Calculated properties

At the r2SCAN+U+rVV10 level, BaCrCl₄ in No. 12 shows a mean electron effective mass of 4.00 m_e.
According to r2SCAN+U+rVV10, ordered TiI₁.₅Cl₀.₅ in No. 31 has a mean electron effective mass of 6.50 m_e.
According to r2SCAN+rVV10, CsMgSbCl₆ in No. 149 has a mean electron effective mass of 2.10 m_e.
According to r2SCAN, BaCu₄P₁₀ in No. 160 has a mean electron effective mass of 0.22 m_e.